Computed values

Calculations on the gas-phase reaction SiMe3(NHMe) → SiHMe3 + HN=CH2 with r2SCAN-D4//PBE0-D3(BJ) (remark: not checked against measurements) yield an enthalpy of activation at 298 K (one step) of 320.6 kJ mol⁻¹.
With rev-vdW-DF2, we obtain for I-precovered Ru(0001) (5.9 I per nm²) with adsorbed H2 (supercell area of 1.02 nm²) (remark: this method missed its lab check on clean surfaces) an adsorption energy E_ads (negative = bound) of -0.50 eV.
Calculations on one He atom in Ga2O3 glass (transition-state structure in the ring of 5 Ga and 5 O forming one cell's limiting constriction, whose centre lies 1.7 Å from the nearest atom of the undistorted network, shortest contact 1.98 Å from guest He to host O) with r2SCAN+rVV10 (remark: a learned potential made the glass) yield a Bader charge on He of -0.04 e, a greatest distance moved by any atom of the glass of 0.29 Å and an E_strain (glass) of 0.32 eV.
Calculations on Si-alloyed anatase TiO2 with 3 Si on the Ti sublattice per 8 formula units (SG P2, 1 SQS cell, unstressed, ideal-anatase axes a ≤ b) with LDA (remark: not checked against measurements; includes local shifts around the defects) yield a mean Ti polar displacement ⟨u_a⟩ of 0.001 Å, a mean polar displacement Δ_Ti along b of 0.001 Å, a mean Ti polar displacement along the c axis of 0.000 Å and an ionic polarization P_ion (nominal charges) of 0.1 μC cm⁻².
With LDA on r2SCAN+rVV10 geometries, we obtain for Lu in place of Al at the 180° domain wall on (21-30) in wurtzite AlN (an IDB* with a kink every 2½ cells, whose step moves those kinks, charge 0, one defect per 82 Å² of wall) (remark: not checked against measurements) a defect–wall interaction energy, with attraction counted as positive of 0.047 eV and a magnitude of the energy change of the defect from one domain to the other of 0.000 eV.
Calculations on the ligand transfer O* + PCl3 → O-PCl2* + Cl*, which hands Cl to a top Mo atom (originally bonded to 6 O) on clean α-MoO3(010) (1.29 nm² supercell) with r2SCAN+rVV10 (remark: not checked against measurements; a structure isn't fully relaxed; its electronic state is in doubt; the slab may be too thin) yield a reaction energy ΔE_r from the isolated reactants to the product of -0.21 eV.
Calculations on the reaction Al-O + NH3 → Al-NH2 + H-O of one molecule with one Al-O bond in Al2O3 glass (for one 1.83 Å Al–O bond chosen for its low-energy transition state, attacked Al coordinated by 5 O, leaving O by 3 Al, Al–O–Al angles 118° and 148° to that bond) with PBE0-D3(BJ) on r2SCAN+rVV10 geometries (remark: a learned potential made the glass) yield a theoretical HOMO–LUMO gap at Γ of the initial molecule-free cell of 6.23 eV, a theoretical HOMO–LUMO gap of the reactant-complex cell at Γ of 6.35 eV, a theoretical Γ-point band gap of the cell at the transition state of 5.08 eV and a theoretical supercell band gap at Γ in the product state of 6.19 eV.
Calculations on electron-impact cracking of GeH2 gas to GeH⁺ + H + 2e⁻ with ωB97M-V//ωB97X-D3(BJ) (remark: not checked against measurements) yield a reaction threshold energy from thermochemistry at 0 K of 10.58 eV.
With ωB97M-V/C-PCM//B3LYP-D4, we obtain for the aqueous cleavage of the Si-N bond of SiH3-NHSiH3 (a cluster model of hydrogen-rich nitride or polysilazane) by F⁻ (3 further explicit waters, etchant at 1 mol/L, associative path) (remark: this method missed its lab check; the change with temperature is unreliable; rough, as its top isn't a saddle; ωB97M-V's Si-N barriers are far below those from measured etch rates) a log10 of the reaction rate per bond in 1/s from the Eyring equation at 80 °C with 1 M etchant of 0.2.
Calculations on the removal of one surface atom as SiF(g) on H-terminated Si(111) (one H per top Si atom) with 5.2 H per nm² replaced by F (1.15 nm² supercell) with r2SCAN+rVV10 (remark: not checked against measurements; an upper bound) yield an energy required for removal at the least strongly held site found, any ligands being taken from the surface of 6.20 eV.
Calculations on In3Ni2 [P-3m1, no. 164] (monocrystalline with (0001) top facet, current flow along [11-20], zero surface specularity) with r2SCAN + a Boltzmann size-effect model (remark: not checked against measurements; its bulk resistivity comes from a calculation that missed its lab check) yield a thin-film resistivity at 295 K and 5 nm thickness of 17.2 μΩ cm, a thin-film resistivity at 295 K and 10 nm thickness of 11.9 μΩ cm and a thin-film resistivity at 295 K and 20 nm thickness of 9.02 μΩ cm.
With r2SCAN on r2SCAN+rVV10 geometries, we obtain for a freestanding (101)-oriented HfO2 thin film 8 cation layers thick, cut from the ferroelectric orthorhombic Pca2_1 phase (polar c axis, 1 O replaced by N on the positive surface and as many H⁺ adsorbed on the negative surface per 36 Å² cell) (remark: not checked against measurements) a surface energy (mean of both faces, relative to the crystal and free NH3 and H2O at 0 K) of 2.10 J/m², a ΔE vs. bulk m-phase (P21/c) and free NH3 and H2O at 0 K of 657.4 meV per cation, an energy of the parent bulk crystal relative to the bulk monoclinic (P21/c) phase of 61.7 meV per cation and an E(modified film + released H2O) − E(bare film + consumed NH3), per pair of charges added to the faces of -0.001 eV.
Calculations on the gas-phase dissociation Hf(OtBu)2⁻ → Hf(OtBu) + OtBu⁻ with ωB97M-V//ωB97X-D3(BJ) (remark: not checked against measurements) yield a dissociation energy D_0 of 3.66 eV.
Calculations on the reaction Ru(dmbd)(CO)2* + H2 → Ru(dmbd)(CO)(H2)* + CO (with the co-reactant's H-H bond parted) on amorphous Si3N4 with 4.3 NH2 and 4.3 NH per nm², carrying the product of Ru(dmbd)(CO)3 → Ru(dmbd)(CO)2* + CO (surface cell area 1.16 nm²) with HSE06-D3(BJ)//r2SCAN+rVV10 (remark: not checked against measurements; its edge-sharing tetrahedra may be unusually reactive; one patch of a glass that a learned potential made; the ligand could probably leave far faster unaided; the slab has a lower form) yield a transition-state energy relative to the adsorbed state of 2.02 eV and an apparent barrier (transition state vs. separated reactants) of 1.92 eV.
Calculations on a missing nitrogen atom near the interface of Al0.5Ga0.5N coherently grown on GaN(0001) (6.2 Å into the GaN from interface 2 (N-face (000-1) GaN against Al0.5Ga0.5N), site bonded to 4 Ga) with TASK (remark: one site in one model; a metastable level in HSE06; the same calculation in HSE06 missed its lab check) yield a Fermi level position above the GaN VBM where the stable charge state changes between +3 and +2 of 0.03 eV.
With rev-vdW-DF2//r2SCAN+rVV10, we obtain for the reaction CH3Cl(g) → CH3* + Cl* (dissociative adsorption; CH3 goes to the Si atom and Cl to the C atom) at an atom of a step's edge and the lower terrace's nearest (bare Si and bare C) on otherwise H-covered 4H-SiC(000-1) with bilayer steps (2.62 nm² cell) (remark: not checked against measurements) a reactant adsorption energy (negative if bound) of -0.76 eV, an overall reaction energy, from the separated reactants to the product of -2.54 eV and a product energy referenced to the separated reactants, at the energetically preferred site found of -3.64 eV.
Calculations on wurtzite-structure Al0.67Sc0.33N with 8.33% of its cation sites occupied by La ((0001)-oriented film at +1% biaxial strain, single Al28Sc16La4N48 special quasirandom structure) with r2SCAN+rVV10 yield a mean Al charge state from Bader partitioning, positive for electron loss of 2.48 e, a mean Sc charge state from Bader partitioning, positive for electron loss of 1.88 e, a mean La charge state from Bader partitioning, positive for electron loss of 1.80 e and a mean N charge state from Bader partitioning, positive for electron loss of -2.23 e.
Calculations on an O atom (bonded to 2 In, 1 Ga and 1 Zn; 2.68 Å from the defect) at an O vacancy holding two H (charge +2; as one H on metal and a hydroxyl; the missing O was bonded to 2 In and 2 Zn; nearest metals In at 1.9 Å, In at 2.1 Å, Zn at 2.4 Å, Zn at 3.1 Å and Ga at 3.6 Å) in amorphous InGaZnO4 with a low mass density of 5.53 g cm⁻³ with LAK on r2SCAN geometries (remark: such values missed their lab check; a learned potential made the glass) yield a C_Q(¹⁷O) of -2.85 MHz.
Calculations on the gas-phase reaction SnCl2(NMe3) → SnCl2 + NMe3 with CCSD(T)//PBE0-D3(BJ) (remark: not checked against measurements) yield a ΔH_diss(298 K) of the bond of 114.8 kJ mol⁻¹.
With HSE06, we obtain for wurtzite-structure ZnO with 50% of its cation sites occupied by Mg (cell and ions relaxed to zero stress, single Zn24Mg24O48 SQS cell) (remark: not checked against measurements) a cell length a of 3.260 Å and a lattice constant c of 5.158 Å.
Calculations on the coherent twin boundary on (111) in ZnS [F-43m] (a rotation twin, with 10×10²⁰ free electrons per cm³) with LDA on r2SCAN geometries (remark: not checked against measurements) yield a fault energy per unit area of 12.1 mJ/m².
With scalar-relativistic r2SCAN, we obtain for an isolated neutral Cu–Ba atom pair (lowest-energy state found, classical scattering from the repulsive branch, as a function of c.m. collision energy) (remark: not checked against measurements) a momentum transfer cross-section σ_mt at a collision energy of 100 eV of 4.35 Å², a momentum transfer cross-section σ_mt at a collision energy of 300 eV of 2.80 Å², a momentum transfer cross-section σ_mt at a collision energy of 1000 eV of 1.59 Å² and a momentum transfer cross-section σ_mt at a collision energy of 3000 eV of 0.845 Å².
With LAK on r2SCAN geometries, we obtain for a Ga atom (bonded to 4 O at 1.81 to 1.89 Å) in amorphous mixed oxide of indium, gallium and zinc in the atomic proportions 1:1:2 (pristine, quenched model 4) (remark: such values missed their lab check; a learned potential made the glass) a ⁷¹Ga quadrupolar coupling constant C_Q of 20.4 MHz.
With HISS + transition-state theory with a kT/h prefactor, we obtain for a Si dangling bond (backed by three O) near the interface of SiO2 on the polar faces of 4H-SiC (4.6 Å into the amorphous SiO2 from interface 1, the Si face, (0001), of 4H-SiC against SiO2, total charge 0, reaction: Si-H + HCl → Si-Cl + H2) (remark: one path at one site in one model; an end point may not be fully relaxed; the products have a lower arrangement; not checked against measurements) a log10 k_−1 (k_−1 in s⁻¹, reverse step, ZPE-corrected) at 125 °C of -18.5 and a log10 k_−1 (k_−1 in s⁻¹, reverse step, ZPE-corrected) at 400 °C of -5.4.
With rev-vdW-DF2, we obtain for CHC overlayer on CoSi2(110) with both Co and Si exposed (supercell area of 1.21 nm²) an electron work function at a surface coverage of 0.8 nm⁻² of 4.89 eV, an average Bader charge per adsorbate at a coverage of 0.8 nm⁻² of -1.50 e, an electron work function at a surface coverage of 3.3 nm⁻² of 4.35 eV, an average Bader charge per adsorbate at a coverage of 3.3 nm⁻² of -1.52 e, an electron work function at a surface coverage of 4.9 nm⁻² of 4.16 eV and an average Bader charge per adsorbate at a coverage of 4.9 nm⁻² of -1.32 e.
Calculations on B on Ga's site next to a vacancy of Ga in wurtzite GaN [P63mc] (charge -1, spin 1, about C1 symmetry) with PBEsol on HSE06 geometries yield a total net spin on boron atoms of -0.01 electrons, a total net spin on gallium atoms of 0.02 electrons and a total net spin on nitrogen atoms of 1.99 electrons.
With LAK on r2SCAN geometries, we obtain for an In atom (bonded to 5 O at 2.09 to 2.27 Å) in amorphous mixed oxide of indium, gallium and zinc in the atomic proportions 2:2:1 (pristine, quenched model 6) (remark: such values missed their lab check, which had only other elements; a learned potential made the glass) an indium-115 quadrupolar coupling C_Q of 167 MHz.
Calculations on H3O⁺-assisted hydrolysis of VO(OH)2–OVO(OH)2 (a cluster mimicking V2O5) at the V–O bond in water (1 M etchant, +3 explicit H2O, hydrolytic cleavage) with LC-ωPBE-D3(BJ)/SMD//B3LYP-D4 (remark: this method missed its lab check; the change with temperature is unreliable; probably too high, as the hydronium must stay beside the bond; the metal has fewer neighbors than in many solids, so may react far more easily than its film; the metal may hold too few waters; ωB97M-V's barriers on metals are below measured ones; forms with a further bridge, which can be much lower, were left out) yield a log10 of the reaction rate per bond in 1/s from the Eyring equation at 80 °C with 1 M etchant of 1.0 and a log10 of the reaction rate per bond in 1/s from the Eyring equation at 160 °C with 1 M etchant of 1.1.
Calculations on Se-substitutional F in freestanding ML 1T-SnSe2 with HSE06 (remark: a shallow level, mostly set by the cell's size; depends on the cell's size; such values missed their lab check) yield an ε(0/+) − E_v of 1.15 eV, a donor ionization energy (0/+) of 0.37 eV and a position of the +1/0 defect transition level relative to E_vac of -5.43 eV.
With ωB97X-D3(BJ), we obtain for the gas-phase oxidative addition Ir(C2H4)Cp + CH3CH2I → Ir(C2H4)(C2H5)CpI an entropy change of the reaction at 298 K and 1 bar of -193.4 J/(mol K) and a ΔZPVE from reactants to products of 12.3 kJ mol⁻¹.
Calculations on N-substituted t-phase ZrO2 (space group P42/nmc), 3.12% of anion sites N, 1.56% of O sites vacant for charge compensation (unstrained Zr32O61N2 supercell) with r2SCAN+rVV10 yield a mean Zr charge state from Bader partitioning, positive for electron loss of 2.68 e, a mean O charge state from Bader partitioning, positive for electron loss of -1.35 e and a mean N charge state from Bader partitioning, positive for electron loss of -1.74 e.
With LAK, we obtain for CuSe2 (copper diselenide) [Pa-3, no. 205] (geometry optimized at the r²SCAN level) a ⟨v_F⟩ of 4.36 ×10⁵ m/s.